First-principles data

| compound | symmetry | case | functional | compression modulus [GPa] |
|---|---|---|---|---|
| trigonal ordered Ga0.5Al0.5N | #156 | (11-20)-plane biaxial strain: +1% | DFT (PBEsol) | 185 |